Calculated properties

At the PET-OMat-S (machine-learned potential) level, Au2AgRb3C6N6 (space group P-1) shows a shear modulus (Hill average) of 3.34 GPa, a Young's modulus (Hill average) of 9.04 GPa, a highest zone-centre vibration of the computed cell of 2182 cm⁻¹ and an energy of mixing from RbAuC2N2 and RbAgC2N2 in the R-3 structure of -1.085 meV/atom.